Relaxed structures from a DFT study of AlAs (F-43m); in tension along [221]

They can include metastable forms, forms that only their symmetry keeps from distorting, and reference structures, such as a clean host or a free molecule. Many lattices were held, and may come from another functional.

The crystal (AlAs), relaxed in r2SCAN with its tensile strain held at 1% and its other strains free:
{"group": "Cm", "cell": {"a": 6.936, "b": 4.01, "c": 4.05, "beta": 125.33}, "sites": [["Al", "2a", 0.4993, 0.5, 0.9986], ["As", "2a", 0.2507, 0.5, 0.2514]]}

The crystal (AlAs), relaxed in r2SCAN with its tensile strain held at 2.5% and its other strains free:
{"group": "Cm", "cell": {"a": 6.917, "b": 4.007, "c": 4.106, "beta": 125.47}, "sites": [["Al", "2a", 0.4983, 0.5, 0.9969], ["As", "2a", 0.2517, 0.5, 0.2531]]}

The crystal (AlAs), relaxed in r2SCAN with its tensile strain held at 5% and its other strains free:
{"group": "Cm", "cell": {"a": 6.889, "b": 4.002, "c": 4.202, "beta": 125.8}, "sites": [["Al", "2a", 0.4968, 0.5, 0.9945], ["As", "2a", 0.2532, 0.5, 0.2555]]}

The crystal (AlAs), relaxed in r2SCAN with its tensile strain held at 7.5% and its other strains free:
{"group": "Cm", "cell": {"a": 6.865, "b": 3.999, "c": 4.301, "beta": 126.24}, "sites": [["Al", "2a", 0.4954, 0.5, 0.9927], ["As", "2a", 0.2546, 0.5, 0.2573]]}

The crystal (AlAs), relaxed in r2SCAN with its tensile strain held at 10% and its other strains free:
{"group": "Cm", "cell": {"a": 6.846, "b": 3.997, "c": 4.401, "beta": 126.77}, "sites": [["Al", "2a", 0.4941, 0.5, 0.9916], ["As", "2a", 0.2559, 0.5, 0.2584]]}

The crystal (AlAs), relaxed in r2SCAN with its tensile strain held at 12.5% and its other strains free:
{"group": "Cm", "cell": {"a": 6.83, "b": 3.996, "c": 4.503, "beta": 127.38}, "sites": [["Al", "2a", 0.493, 0.5, 0.9911], ["As", "2a", 0.257, 0.5, 0.2589]]}

The crystal (AlAs), relaxed in r2SCAN with its tensile strain held at 15% and its other strains free:
{"group": "Cm", "cell": {"a": 6.817, "b": 3.997, "c": 4.606, "beta": 128.03}, "sites": [["Al", "2a", 0.492, 0.5, 0.9912], ["As", "2a", 0.258, 0.5, 0.2588]]}

The crystal (AlAs), relaxed in r2SCAN with its tensile strain held at 17.5% and its other strains free:
{"group": "Cm", "cell": {"a": 6.805, "b": 3.999, "c": 4.708, "beta": 128.68}, "sites": [["Al", "2a", 0.4912, 0.5, 0.9921], ["As", "2a", 0.2588, 0.5, 0.2579]]}

The crystal (AlAs), relaxed in r2SCAN with its tensile strain held at 22.5% and its other strains free:
{"group": "Cm", "cell": {"a": 6.79, "b": 4.002, "c": 4.899, "beta": 129.39}, "sites": [["Al", "2a", 0.4914, 0.5, 0.9999], ["As", "2a", 0.2586, 0.5, 0.2501]]}

The crystal (AlAs), relaxed in r2SCAN with its tensile strain held at 20% and its other strains free:
{"group": "Cm", "cell": {"a": 6.798, "b": 4.0, "c": 4.805, "beta": 129.11}, "sites": [["Al", "2a", 0.491, 0.5, 0.995], ["As", "2a", 0.259, 0.5, 0.255]]}

The crystal (AlAs), relaxed in PBEsol with its tensile strain held at 1% and its other strains free:
{"group": "Cm", "cell": {"a": 6.937, "b": 4.009, "c": 4.05, "beta": 125.35}, "sites": [["Al", "2a", 0.4992, 0.5, 0.9986], ["As", "2a", 0.2508, 0.5, 0.2514]]}

The crystal (AlAs), relaxed in PBEsol with its tensile strain held at 2.5% and its other strains free:
{"group": "Cm", "cell": {"a": 6.913, "b": 4.006, "c": 4.106, "beta": 125.49}, "sites": [["Al", "2a", 0.4982, 0.5, 0.9966], ["As", "2a", 0.2518, 0.5, 0.2534]]}

The crystal (AlAs), relaxed in PBEsol with its tensile strain held at 5% and its other strains free:
{"group": "Cm", "cell": {"a": 6.88, "b": 4.0, "c": 4.202, "beta": 125.83}, "sites": [["Al", "2a", 0.4965, 0.5, 0.9938], ["As", "2a", 0.2535, 0.5, 0.2562]]}

The crystal (AlAs), relaxed in PBEsol with its tensile strain held at 7.5% and its other strains free:
{"group": "Cm", "cell": {"a": 6.852, "b": 3.999, "c": 4.303, "beta": 126.37}, "sites": [["Al", "2a", 0.4949, 0.5, 0.992], ["As", "2a", 0.2551, 0.5, 0.258]]}

The crystal (AlAs), relaxed in PBEsol with its tensile strain held at 10% and its other strains free:
{"group": "Cm", "cell": {"a": 6.831, "b": 3.993, "c": 4.404, "beta": 126.95}, "sites": [["Al", "2a", 0.4933, 0.5, 0.9903], ["As", "2a", 0.2567, 0.5, 0.2597]]}

The crystal (AlAs), relaxed in PBEsol with its tensile strain held at 12.5% and its other strains free:
{"group": "Cm", "cell": {"a": 6.807, "b": 3.995, "c": 4.508, "beta": 127.67}, "sites": [["Al", "2a", 0.4919, 0.5, 0.9893], ["As", "2a", 0.2581, 0.5, 0.2607]]}

The crystal (AlAs), relaxed in PBEsol with its tensile strain held at 15% and its other strains free:
{"group": "Cm", "cell": {"a": 6.791, "b": 3.996, "c": 4.615, "beta": 128.53}, "sites": [["Al", "2a", 0.4903, 0.5, 0.9888], ["As", "2a", 0.2597, 0.5, 0.2612]]}

The crystal (AlAs), relaxed in PBEsol with its tensile strain held at 17.5% and its other strains free:
{"group": "Cm", "cell": {"a": 6.765, "b": 3.999, "c": 4.721, "beta": 129.39}, "sites": [["Al", "2a", 0.4889, 0.5, 0.9884], ["As", "2a", 0.2611, 0.5, 0.2616]]}

The crystal (AlAs), relaxed in PBEsol with its tensile strain held at 22.5% and its other strains free:
{"group": "Cm", "cell": {"a": 6.655, "b": 4.005, "c": 4.868, "beta": 131.94}, "sites": [["Al", "2a", 0.4988, 0.5, 0.0189], ["As", "2a", 0.0012, 0.5, 0.7311]]}

The crystal (AlAs), relaxed in PBEsol with its tensile strain held at 20% and its other strains free:
{"group": "Cm", "cell": {"a": 6.733, "b": 4.002, "c": 4.835, "beta": 130.73}, "sites": [["Al", "2a", 0.4863, 0.5, 0.9872], ["As", "2a", 0.2637, 0.5, 0.2628]]}

The crystal (AlAs), relaxed in RPBE with its tensile strain held at 1% and its other strains free:
{"group": "Cm", "cell": {"a": 7.054, "b": 4.075, "c": 4.117, "beta": 125.33}, "sites": [["Al", "2a", 0.4993, 0.5, 0.9987], ["As", "2a", 0.2507, 0.5, 0.2513]]}

The crystal (AlAs), relaxed in RPBE with its tensile strain held at 2.5% and its other strains free:
{"group": "Cm", "cell": {"a": 7.034, "b": 4.073, "c": 4.174, "beta": 125.47}, "sites": [["Al", "2a", 0.4984, 0.5, 0.9971], ["As", "2a", 0.2516, 0.5, 0.2529]]}

The crystal (AlAs), relaxed in RPBE with its tensile strain held at 5% and its other strains free:
{"group": "Cm", "cell": {"a": 7.009, "b": 4.069, "c": 4.27, "beta": 125.73}, "sites": [["Al", "2a", 0.4971, 0.5, 0.995], ["As", "2a", 0.2529, 0.5, 0.255]]}

The crystal (AlAs), relaxed in RPBE with its tensile strain held at 7.5% and its other strains free:
{"group": "Cm", "cell": {"a": 6.989, "b": 4.065, "c": 4.369, "beta": 126.12}, "sites": [["Al", "2a", 0.4959, 0.5, 0.9935], ["As", "2a", 0.2541, 0.5, 0.2565]]}

The crystal (AlAs), relaxed in RPBE with its tensile strain held at 10% and its other strains free:
{"group": "Cm", "cell": {"a": 6.971, "b": 4.061, "c": 4.469, "beta": 126.54}, "sites": [["Al", "2a", 0.4947, 0.5, 0.9925], ["As", "2a", 0.2553, 0.5, 0.2575]]}

The crystal (AlAs), relaxed in RPBE with its tensile strain held at 12.5% and its other strains free:
{"group": "Cm", "cell": {"a": 6.961, "b": 4.059, "c": 4.571, "beta": 127.06}, "sites": [["Al", "2a", 0.4938, 0.5, 0.9925], ["As", "2a", 0.2562, 0.5, 0.2575]]}

The crystal (AlAs), relaxed in RPBE with its tensile strain held at 15% and its other strains free:
{"group": "Cm", "cell": {"a": 6.947, "b": 4.059, "c": 4.671, "beta": 127.53}, "sites": [["Al", "2a", 0.4931, 0.5, 0.9929], ["As", "2a", 0.2569, 0.5, 0.2571]]}

The crystal (AlAs), relaxed in RPBE with its tensile strain held at 17.5% and its other strains free:
{"group": "Cm", "cell": {"a": 6.941, "b": 4.058, "c": 4.772, "beta": 128.0}, "sites": [["Al", "2a", 0.4926, 0.5, 0.9946], ["As", "2a", 0.2574, 0.5, 0.2554]]}

The crystal (AlAs), relaxed in RPBE with its tensile strain held at 22.5% and its other strains free:
{"group": "Cm", "cell": {"a": 6.932, "b": 4.059, "c": 4.948, "beta": 127.92}, "sites": [["Al", "2a", 0.4945, 0.5, 0.0051], ["As", "2a", 0.2555, 0.5, 0.2449]]}

The crystal (AlAs), relaxed in RPBE with its tensile strain held at 21.25% and its other strains free:
{"group": "Cm", "cell": {"a": 6.932, "b": 4.059, "c": 4.906, "beta": 128.01}, "sites": [["Al", "2a", 0.4937, 0.5, 0.0017], ["As", "2a", 0.2563, 0.5, 0.2483]]}

The crystal (AlAs), relaxed in RPBE with its tensile strain held at 20% and its other strains free:
{"group": "Cm", "cell": {"a": 6.934, "b": 4.059, "c": 4.862, "beta": 128.04}, "sites": [["Al", "2a", 0.4932, 0.5, 0.9989], ["As", "2a", 0.2568, 0.5, 0.2511]]}

The crystal (AlAs), relaxed in RPBE with its tensile strain held at 19% and its other strains free:
{"group": "Cm", "cell": {"a": 6.936, "b": 4.059, "c": 4.825, "beta": 128.0}, "sites": [["Al", "2a", 0.493, 0.5, 0.9971], ["As", "2a", 0.257, 0.5, 0.2529]]}
